DFT results

alpha-quartz SiO2 [P3221], Hg on Si's site, net spin 0 μB at charge 0 and 1 μB at charge -1, in a metastable form at charge 0; HISS (remark: a lower electronic state was found; such values missed their lab check); vertical emission energy for recombination of a conduction band electron with the defect in charge state 0 4.40 eV; vertical absorption energy for exciting an electron from the defect at charge -1 to the conduction band 7.36 eV; vertical PL energy, valence band hole captured by the defect at q = -1 1.62 eV; E_abs for hole photoemission to the valence band from q = 0 (vertical) 4.57 eV
the gas-phase reaction BMe3(C2H4) → BMe3 + C2H4; CCSD(T)//PBE0-D3(BJ) (remark: a ligand is only loosely held); bond dissociation enthalpy, ΔH_298 4.5 kJ/mol
polar Pca2₁ orthorhombic Hf0.5Zr0.5O2, (011) layer biaxially strained by +3%, one Hf16Zr16O64 quasirandom cell, no configurational averaging; r²SCAN+rVV10; average Born effective charge of Hf 5.24 e; average Born effective charge of Zr 5.32 e; average Born effective charge of O -2.64 e
2H-MoS2 [P6_3/mmc], molybdenum vacancy defect, total magnetization (μB): 1 for q = -1, 0 for q = -2; HSE06 hybrid DFT (remark: the spin is unsure; a lower electronic state was found; an unsure charge correction; such values missed their lab check); Franck–Condon energy E_FC in final charge state -1, from the ground-state geometry of initial charge state -2 0.12 eV; Huang-Rhys parameter for charge state -1, from the relaxed geometry of charge state -2 6.3; effective phonon energy at charge -1, -1/-2 configuration coordinate 18 meV; Franck–Condon energy E_FC in final charge state -2, from the ground-state geometry of initial charge state -1 0.15 eV; Huang-Rhys parameter for charge state -2, from the relaxed geometry of charge state -1 6.9; effective phonon energy at charge -2, -1/-2 configuration coordinate 21 meV
surface-hydroxylated m-HfO2(-111) (2.3 OH_t and 2.3 OH_br per nm²), N atom (bonded to N and O) of intact adsorbed N2O, coverage 0.76 × 10¹⁴ cm⁻²; r²SCAN on r²SCAN+rVV10 geometries (remark: less sure, as electrons probably drifted into a level that the hole pulls down); atoms-in-molecules (AIM) charge on N with the core vacancy present and its charge counted -0.35 e; Bader electrons gained by the adsorbate upon core-hole creation (overestimates the charge transfer) 0.43
two-atom system of uncharged Sr and Au in free space, lowest-energy electronic solution found, vs. two non-interacting atoms; scalar-relativistic ωB97M-V (remark: not checked against measurements); interaction energy at a separation of 2.4 Å -1.321 eV
a-InGaZnO4 at a low density of 5.24 g/cm³, O atom (bonded to 1 In, 1 Ga and 1 Zn; 3.09 Å from the defect) at an O vacancy holding one H (charge +1; as H on metal; the missing O was bonded to 2 In, 1 Ga and 1 Zn; nearest metals Ga at 1.8 Å, Zn at 2.0 Å, In at 2.5 Å, In at 3.1 Å and In at 3.7 Å); HSE06 on r²SCAN geometries (remark: such values missed their lab check; a learned potential made the glass); oxygen-17 quadrupolar coupling C_Q 5.50 MHz
amorphous In-Ga oxide (In:Ga = 1:2), O atom (bonded to 3 Ga; 2.51 Å from the defect) at interstitial H (charge +1; as a hydroxyl; nearest metals Ga at 2.4 Å, In at 2.5 Å, Ga at 2.6 Å, In at 2.7 Å and Ga at 2.8 Å); HSE06 on r²SCAN geometries (remark: such values missed their lab check; a learned potential made the glass); oxygen-17 quadrupolar coupling C_Q 6.65 MHz
Ge(001)-(2×1), bare except at the reaction site, reaction C(CH3)3* → H* + CH2C(CH3)2(g) (β-hydride elimination; the group's β H atom goes to a surface Ge atom that is two bonds from its site) at the two atoms of one dimer (Ge-C(CH3)3 and Ge-H), 2.56 nm² simulation cell; rev-vdW-DF2//r²SCAN+rVV10 (remark: not checked against measurements); reaction energy with products at infinite separation 1.67 eV; reaction energy, final state = products on the surface before desorption 0.83 eV; desorption energy of the gaseous product 0.84 eV
[Ni(NH2O)(H2O)5]⁺(aq), octahedral, triplet, ligand bound by 1 amine N; ligand, in any protonation state: hydroxylamine; ωB97M-V/SMD//B3LYP-D4 with 12 explicit outer waters; combined IAO charge of all outer-sphere H2O molecules 0.16 e
surface step H2O* + Cl* ⟶ HCl* + OH* on Al3Ta(110) terminated by Al; harmonic transition-state theory on optB88-vdW//rev-vdW-DF2 (remark: the same calculation in rev-vdW-DF2 missed its lab check on barriers); log10 of the backward rate constant in site⁻¹ s⁻¹ at 300 °C and unit coverages 11.3
Mo [Im-3m], copper diffusion via vacancies, Mo-site substitutional–vacancy pair, vacancy also on the Mo site; r2SCAN meta-GGA (remark: this method missed its lab check on differences between solutes); activation energy for diffusion including vacancy formation, thermal equilibrium vacancies 4.22 eV; extrinsic diffusion activation energy (fixed vacancy concentration) 1.11 eV
Mg2Ga5 [I4/mmm], relaxed using the r2SCAN functional; PBEsol + Boltzmann transport with a constant mean free path (remark: the same calculation in r2SCAN missed its lab check; a component's sign depends on the scattering that is assumed); ordinary Hall effect (OHE) coefficient in a weak a-axis magnetic field at 295 K (negative for electrons) 4.82 ×10⁻¹⁰ m³/C; ordinary weak-field Hall coefficient at 295 K with the field along the c axis (negative for electron-like carriers) -0.641 ×10⁻¹⁰ m³/C; orientation-averaged normal Hall coefficient at 295 K (low field, negative for n-type conduction) 3.00 ×10⁻¹⁰ m³/C
InP [F-43m], Bi on P's site at the intrinsic stacking fault on (111), charge state 0; HSE06 on r²SCAN geometries (VASP) (remark: not checked against measurements); segregation energy at the site closest to the fault plane (negative = bound) -0.004 eV; segregation energy at the lowest-energy site near the fault (negative = bound) -0.006 eV
amorphous Al2O3 with an OH coverage of 7.2 nm⁻², etch step *Al + *OH + HBr(g) → *Al-Br + H2O(g) (HBr turning OH into H2O), in-plane supercell area: 1.11 nm2; r²SCAN+rVV10 (remark: one patch of a glass that a learned potential made; other bonds change too; the surface is metastable, as it has a lower form); zero-point energy correction to the reaction energy, from separated reactants to separated products 0.07 eV
a-GaZnO (Ga:Zn = 1:1), O atom (bonded to 1 Ga and 3 Zn; 3.73 Å from the defect) at interstitial H (charge -1; as H on metal; nearest metals Zn at 1.7 Å, Zn at 1.8 Å, Ga at 2.5 Å, Zn at 3.1 Å and Ga at 3.3 Å); r2SCAN meta-GGA (remark: not checked against measurements; a learned potential made the glass; usually not the lowest form at this charge; without the cell's charged background, about 0.2 eV higher per unit of positive charge; with the core hole its sign may differ); initial-state chemical shift of the O 1s binding energy from its mean in the defect-free film -0.19 eV; O 1s binding energy shift in the initial-state approximation, relative to the same atom without the defect -0.17 eV
gas-phase reaction Hf(CH3)2Cp2 → HfCp2 + C2H6; RPBE//PBE0-D3(BJ) (remark: not checked against measurements; a ground state's spin is unsure); reaction enthalpy at 298 K 160.3 kJ/mol
gaseous Ga(NH2)2⁺, cation of: diamidogallium; ωB97M-V//ωB97X-D3(BJ); multiplicity of the most stable spin state 1
gas-phase reaction BMe2(nPr) → BHMe2 + propene; CCSD(T)//PBE0-D3(BJ) (remark: not checked against measurements); reaction enthalpy at 298 K 123.0 kJ/mol
InF3(01-12), reaction In* + 3 F* + 2 SiBr4(g) → In vacancy + InFBr2(g) + 2 SiFBr3(g) at a top In atom (originally bonded to 6 F), in-plane supercell area: 1.17 nm2; RPBE//r²SCAN+rVV10 (remark: r2SCAN+rVV10 missed its lab check on which materials etch); total reaction energy per atom removed 0.83 eV
SiH2OC(CH3)(CHC(CH3)(O))* → acac* + SiH2* on the Si-terminated CoSi2(111) surface, acac: acetylacetonate; harmonic transition-state theory on r²SCAN+rVV10//rev-vdW-DF2 (remark: the same calculation in rev-vdW-DF2 missed its lab check on barriers); lg(k_fwd/s⁻¹) at 200 °C 2.7; lg(k_fwd/s⁻¹) at 300 °C 4.6; lg(k_fwd/s⁻¹) at 400 °C 6.0; log10 of the backward rate constant in site⁻¹ s⁻¹ at 300 °C and unit coverages 5.7
clean Ru(0001) surface, reaction [C4H7O2]* + Hf(NMe2)4 → NMe2* + [C4H7O2]Hf(NMe2)3* (Hf(NMe2)4 = tetrakis(dimethylamido)hafnium) at a full inhibitor layer of butanoic acid (bound by nPrCOOH → C4H7O2* + ½ H2; 6.3 per nm²), less one molecule per cell,, lateral cell area 1.57 nm², under 10 Pa of gas; transition-state theory on r²SCAN+rVV10 (remark: not checked against measurements; from a constrained structure, not a true saddle; with estimated vibrations); log10 of the pre-exponential factor for the reaction from the adsorbed state in s⁻¹ at 250 °C 8.6; log10 k_fwd (k_fwd in s⁻¹, adsorbed reactant) at 250 °C -45.1
the gas-phase reaction Mo(OMe)4 → MoH(OMe)3 + HCHO; PBE0-D3(BJ) (remark: not checked against measurements; the saddle lies below the separated products; a ground state's spin is unsure; the products need a change of spin); enthalpy of activation, ΔH‡, at T = 298 K for one step 80.2 kJ/mol; S_TS − S_reactants at 298 K and 1 bar, single step -29 J/(mol K)
cubic In2O3, selenium replacing oxygen, defect conc. 1E20/cm³, charge 0; r²SCAN + T-matrix and Boltzmann transport (remark: this method missed its lab check); κ_L at 200 K 16.5 W/m-K; κ_L at 400 K 8.15 W/m-K; κ_L at 600 K 5.68 W/m-K